Simulation summary

| Compound | Space group | System | Functional | Remark | Result |
|---|---|---|---|---|---|
| ordered Mg0.5Zn0.5O | Pmc21, orthorhombic | interstitial Na, alloy with ordered site occupancies | r2SCAN with HSE06 band edges + a hydrogenic model with r2SCAN's band mass | a lower state may be missing; the host's gap may be too narrow | transition level above valence band (+1/0) 3.78 eV; transition level below conduction band (+1/0) 0.08 eV |
| amorphous In-Ga oxide (In:Ga = 2:1) | - | In atom (bonded to 6 O; to 5 O without the defect; 2.65 Å from the defect) at interstitial H (charge -1; as a hydroxyl; nearest metals In at 2.5 Å, Ga at 2.6 Å, In at 2.6 Å, In at 2.7 Å and In at 3.3 Å) | LAK on r2SCAN geometries | such values missed their lab check, which had only other elements; a learned potential made the glass; metals trap two of the electrons, and in HSE06 such forms are almost never as stable as charge +1 | quadrupole coupling C_Q of ¹¹⁵In -165 MHz |
| CoTi | Pm-3m | C trapped at a vacancy of Co, C next to 2 Co and 4 Ti | DFT-r2SCAN | run without spin, though r2SCAN and PBEsol would make the crystal ferromagnetic | shortest C-Co distance 1.88 Å; shortest C-Ti distance 2.05 Å; distance of C from the nearest ideal Co site (an occupied one) 1.47 Å; distance of C from the nearest vacated Co site 3.3 Å |
| In-Ga-O in the amorphous phase (In:Ga at. ratio 1:1) | - | Ga atom (bonded to 4 O; 3.96 Å from the defect) at an O vacancy (charge 0; the missing O was bonded to 1 In and 2 Ga; nearest metals In at 1.5 Å, Ga at 1.8 Å, Ga at 2.5 Å, Ga at 3.0 Å and Ga at 3.6 Å) | HSE06 on r2SCAN geometries | such values missed their lab check; a learned potential made the glass | quadrupole coupling C_Q of ⁷¹Ga -9.9 MHz |
| SiMe3(NHSiMe3) adsorbed on chlorinated monoclinic HfO2(-111), with 2.3 terminal Cl and 6.9 bridging Cl per nm² | - | molecularly adsorbed at 0.76 per nm² | r2SCAN+rVV10 | - | net Bader charge on the adsorbate 0.01 e; vacuum level shift on adsorption -0.01 eV |
| Rh(CH2CHCH2)3 on CO/Rh(111) at a precoverage of 7.6 CO/nm² | - | 1.57 nm² of surface per periodic cell | optB88-vdW//rev-vdW-DF2 | the same calculation in rev-vdW-DF2 missed its lab check on clean surfaces; an adsorbed state may be short-lived | adsorption energy (negative if bound) -2.17 eV |
| B1 lead selenide | - | interstitial Au, best-case growth conditions for incorporation, μ_Au = 0 eV with the elemental standard state as zero | r2SCAN+rVV10 with HSE06 band edges | a lower state may be missing; not checked against measurements | formation energy with Fermi level at valence band top (charge +1) 0.99 eV; formation energy with Fermi level at valence band top (charge -1) 2.88 eV; formation energy with Fermi level in mid gap 1.35 eV |
| Si(100)-(2×1), with one F on each dimer atom | - | etch step (*O)(*Si)(*SiF)SiF + HF(g) → (*O)(*Si)SiF2 + *SiHF (HF breaking the Si-Si dimer bond; O inserted in one of its back bonds), 1.18 nm² cell | HSE06-D3(BJ)//r2SCAN+rVV10 with a ωB97M-V cluster correction | r2SCAN+rVV10 missed its lab check on barriers | activation barrier (from the adsorbed state) 1.73 eV |
| amorphous SiO2 with 2.1 OSiMe3 and 2.1 OH per nm² | - | surface C atom (bonded to 3 H, and to C of the adsorbate; 0.1 Å below the adsorbate-free surface's top heavy atom) beside reacted acetylacetone (enol) (turned into C6H11O2 (with CH3 from the slab, on Si)), coverage 0.69 per nm² | PBEsol ΔSCF on r2SCAN+rVV10 geometries | its lab check passed, but had no case like this; one small patch, and a learned potential made the glass; the surface is metastable, as it has a lower form; other products may be lower | core-level C 1s binding energy (from the vacuum level of the adsorbate-free surface, calibrated to one measured line) 289.40 eV |
| beta-Si3N4 | P63/m | Mg on Si's site next to Si on N's site, charge -2, spin 1/2, on the N site with 3 Si at a mean 1.74 Å, about Cs symmetry, nucleus: Si with 3 N at 1.76 to 1.78 Å and 1 Si at 2.21 Å, 2.21 Å from the atom with the most spin, mean of 2 alike | DFT-HSE06 | the isotropic part lacks core polarization | isotropic ²⁹Si hyperfine coupling a 22.1 MHz; axial ²⁹Si hyperfine coupling b (A∥ = a + 2b) -2.55 MHz |
| Ge (germanium) | - | complex of substitutional As and substitutional P, total magnetization (μB): 0 for q = +2, 1 for q = +1 | r2SCAN + one-dimensional multiphonon theory with HSE06 coupling | the pair isn't bound at some charges; from an extrapolated curve; other routes probably dominate; such values missed their lab check badly, and real capture can be far faster | direct multiphonon capture cross-section at 300 K (electron capture at charge +2) 1.6e-14 cm² |
| YF3(010) + 1 YF3 unit | - | reaction Y(CH3)2* + F* → YF(CH3)2(g) at the added Y atom (originally bonded to 6 F), simulation cell with a 1.66 nm² cross-section parallel to the surface | RPBE//r2SCAN+rVV10 | not checked against measurements | desorption energy of the etch product 1.37 eV |
| bilayer of GaSe-type GaInSe2 (Se-In-Ga-Se from the bottom) on GaSe-type GaInSe2 (Se-Ga-In-Se from the bottom) in AbbA AbbA stacking | - | site order: bottom to top, uppercase = anion | HSE06-D3(BJ) on r2SCAN+rVV10 geometries | not checked against measurements; sensitive to the layer spacing, which this method didn't relax | energy relative to AbbA BccB stacking 116.94 meV per unit cell |
| clean Co(0001) | - | C atom (bonded to H and 2 C, and to Co of the surface; C-C 1.43 to 1.44 Å, C-surface Co 2.02 Å; one of 2 alike) of intact adsorbed PhSH, at a coverage of 1.19/nm² | PBEsol ΔSCF on r2SCAN+rVV10 geometries | its lab check passed, but had no case like this; at best metastable, as a reacted form is lower | core-level C 1s binding energy (from the Fermi level, calibrated to one measured line) 284.44 eV |
| α-alumina | - | interstitial Pt, N↑ − N↓ equivalent to 1 μB at q = -1 and 0 μB at q = -2, higher-lying local minimum at q = -2 | HISS | one charge is never the lowest (negative U); such values missed their lab check | vertical emission energy if radiative (electron capture at charge -1) 0.95 eV; vertical photoionization energy (electron release from charge -2) 4.37 eV; vertical emission energy if radiative (hole capture at charge -2) 5.08 eV; vertical photoionization energy (hole release from charge -1) 8.49 eV |
| In-Zn-O in the amorphous phase (In:Zn at. ratio 1:3) | - | O atom (neighbours Zn at 1.93 Å (which has 4 O), Zn at 1.93 Å (4 O), In at 2.02 Å (4 O)), melt-quench model no. 6, without defects, 1 eV smearing, energy calibration from the experimental ZnO peak position | r2SCAN with half a core hole | such values missed their lab check; a learned potential made the glass | onset of the O K-edge absorption (where the cross-section reaches 0.25 Mb) 531.12 eV; centroid of the O K-edge absorption (over 528 to 548 eV) 538.70 eV; peak energy of the O K-edge absorption (1st of 2 peaks) 536.3 eV; peak energy of the O K-edge absorption (2nd of 2 peaks) 543.0 eV |
| zero-bias MIM junction of FE Hf0.5Zr0.5O2(001) (Pca2_1) with Ta(110) on both sides | - | 8-cation-layer monodomain ordered-alloy film, abrupt interfaces, body-centered cubic tantalum strained to match, cubic fluorite as the polarization reference | LDA on r2SCAN+rVV10 geometries | the same calculation in HSE06 missed its lab check | electron barrier (interface that the polarization points away from) 0.88 eV; electron barrier (interface that the polarization points toward) 1.43 eV |
| TaN(001)–amorphous Al2O3–TaN(001) junction | - | O atom (bonded to 2 Al at 1.70 to 1.74 Å with an angle of 126°; 4.0 Å into the amorphous Al2O3 from the electrode's outer plane) in a stack | DFT-r2SCAN | one small model of the interface; the stack has a lower, rebuilt form | Bader charge of O (ground state) -1.70 e; gain of electrons on the atom with a core hole (in the bands within about 1 eV of the Fermi level) 0.01 |
| O vacancy close to the o-HfO2(100)/a-SiO2 heterointerface | - | at a depth of 3.0 Å inside the orthorhombic HfO2, measured from interface 2, with 4 Hf nearest neighbours | DFT-HSE06 | one site in one model | net spin moment (charge state +1) 1 μB; shortest distance across the vacancy, Hf-Hf (charge state +1) 3.54 Å; largest Hirshfeld spin of one atom, on Hf (charge state +1) 0.21 μB |
| the aqueous oxidation of the Ge-Si bond of GeH(SiH3)2-SiH3 (a cluster model of SiGe) by H2SO5 | - | 3 further explicit waters, etchant at 1 mol/L, its parts already together, one-step oxidation | ωB97M-V/C-PCM//B3LYP-D4 | this method missed its lab check; probably too high, as this functional overestimates saddles with a long O-O bond | Gibbs energy of the transition state relative to the separated reactants (Ge-O forms, Si-O forms, Ge-Si breaks, O-O breaks and H transfer, 25 °C) 141.6 kJ/mol |
| SiO2 on Si3N4 | - | added Se atom (bonded to 1 N at 1.93 Å and 2 Si at 2.34 to 2.72 Å; 5.3 Å into the amorphous Si3N4 from the interface) at an N dangling bond (backed by two Si) with Se in place of the N (charge +2; 5.3 Å into the amorphous Si3N4 from the interface) in a stack | PBEsol ΔSCF on HSE06 geometries | atoms' shifts narrowly missed their lab check; one small model of the interface; a final state kept from drawing electrons into an empty level | difference of the Se 3d binding energy from that of gaseous H2Se (the solid's counted from the valence band maximum of amorphous Si3N4, and the gas's from the vacuum level) -6.21 eV |
| Si dangling bond (backed by two O and one Si) with added O near the interface of SiO2 on Si0.75Ge0.25(110) strained to Si | - | 1.4 angstroms inside the SiO2 (amorphous) from interface 1 | DFT-HSE06 | one site in one model; the site was built around H, so may be tight; a lower structure may be missing; the passivant also bonds to other atoms; not checked against measurements | binding energy (positive if bound) relative to a free O atom (charge -1 before and after) 8.39 eV; binding energy (positive if bound) relative to a free O atom (Fermi level at the VBM of Si0.75Ge0.25) 6.81 eV; binding energy (positive if bound) relative to a free O atom (Fermi level at mid-gap of Si0.75Ge0.25) 7.60 eV; binding energy (positive if bound) relative to a free O atom (Fermi level at the CBM of Si0.75Ge0.25) 8.05 eV |
| a-InGaZnO (In:Ga:Zn = 3:2:1) | - | O atom (bonded to 1 In, 1 Ga and 2 Zn; 3.55 Å from the defect) at an O vacancy holding two H (charge 0; as two H on metals; the missing O was bonded to 2 In, 1 Ga and 1 Zn; nearest metals Zn at 1.7 Å, Ga at 2.0 Å, In at 2.8 Å, In at 2.8 Å and In at 3.2 Å) | LAK on r2SCAN geometries | such values missed their lab check; a learned potential made the glass; includes a lasting rearrangement of the glass | quadrupole coupling C_Q of ¹⁷O -2.22 MHz |
| gaseous Co(CH3N(CH3)NH)(acac) | - | acac: acetylacetonate | r2SCAN-D4//ωB97X-D3(BJ) | a ground state's spin is unsure | energy of the doublet relative to the quartet -24.7 kJ/mol |
| W | Im-3m | randomly placed S atoms on W sites, 6.0 per 100 lattice sites | DFT-PBEsol | not fully relaxed | typical distance from S to the nearest S 3.40 Å; typical distance from S to the nearest W 2.42 Å; typical distance from W to the nearest W 2.69 Å |
| 8-cation-layer CeO2(110) slab (fluorite, Fm-3m) in vacuum | - | 2 NH3(ads) per side per cell, cell area 42 Å² | PBEsol on r2SCAN+rVV10 geometries | not checked against measurements; sensitive to the arrangement of H | magnitude of the difference between its faces' vacuum levels 0.01 eV |
| hexagonal 2H-MoS2 (P63/mmc) with S sites 2.08% occupied by F (7.7×10²⁰ dopants/cm³) | - | bulk vdW solid, neutral dopant array, undoped-host lattice parameters from r2SCAN+rVV10, site point group m, SOC off | r2SCAN on r2SCAN+rVV10 geometries | not checked against measurements; another form is close in energy, and other methods may prefer it | magnetic moment per dopant 1 μB; magnetic moment on F 0.05 μB; magnetic moment on F's neighbors 0.83 μB |
| cubic lanthanum oxide | Ia-3, cubic | interstitial Au | G0W0@r2SCAN + r2SCAN relaxation energies | a lower state may be missing; spin-orbit coupling matters here, and is left out; less sure for a partly filled d or f shell; r2SCAN misplaces the host's 4f levels; the carriers may be the host's own; the host's gap may be too narrow; the guest may have taken a host atom's site; not converged with the cell's size; not checked against measurements | transition level above valence band (+1/-1) 3.18 eV |
| Mo (molybdenum) | Im-3m, cubic | ordered alloy with hafnium at a site fraction x = 1/16 on the molybdenum sublattice, uncharged Mo15Hf ordered cell, symmetry Pm-3m | DFT-r2SCAN | - | mean lattice constant a (of the host's cell) 3.169 Å |
| CuAl2 (copper dialuminide) | I4/mcm, tetragonal | freestanding 1.1 nm (100) film, atomic layers: 11, termination: Al on both faces, as-cut spacing to next Al layer: 1.09 Å, adsorbate: ordered Cl on top face, coverage: 3.5 atoms/nm², temperature: 300 K, transport direction: [001], projection: atomic spheres | DFT-r2SCAN | partly reconstructed from the ideal cut | share of the ballistic conductance (on the adsorbed Cl) 1.4 %; share of the ballistic conductance (layer 1 from the top, Al) 6.4 %; share of the ballistic conductance (layer 2 from the top, Al) 6.5 %; share of the ballistic conductance (layer 3 from the top, Cu) 15.3 %; share of the ballistic conductance (layer 4 from the top, Al) 5.1 %; share of the ballistic conductance (layer 5 from the top, Al) 6.0 % |
| Co(CO)(NO)* fragmentation step giving Co(CO)* + NO* on a CoAl(110) slab with an Al/Co mixed termination | - | - | harmonic transition-state theory on rev-vdW-DF2 | this method missed its lab check on barriers; a ligand is bound by another atom than usual; the saddle has no imaginary mode on a rigid slab | log10 of the forward rate constant in s⁻¹ (200 °C) 7.1; log10 of the forward rate constant in s⁻¹ (300 °C) 8.1; log10 of the forward rate constant in s⁻¹ (400 °C) 8.8 |
| Pca2_1 Hf0.5Zr0.5O2 (001) slab in vacuum (6 cation layers) | - | polar axis c, Hf and Zr in alternate planes, with 1 × (O²⁻ added on the positive face and O²⁻ taken off on the negative face) per 26 Å² cell, faces named by its polarization as cut | HSE06 on r2SCAN+rVV10 geometries | not checked against measurements; the film left that phase as it relaxed, and what it became depends on the search; rough, as the bare film leaves this phase | energy change from the bare film (per pair of charges put on the faces, negative if favorable) 0.000 eV |